Simulation summary

gas-phase reaction WO2(NMe2)2 → WO2(NMe2) + NMe2
functional: a collision-limit estimate on ωB97M-V//PBE0-D3(BJ)
remark: not checked against measurements
maximum possible log10 k∞ at 200 °C, k∞ in s⁻¹: -19.6
maximum possible log10 k∞ at 300 °C, k∞ in s⁻¹: -12.6
maximum possible log10 k∞ at 400 °C, k∞ in s⁻¹: -7.8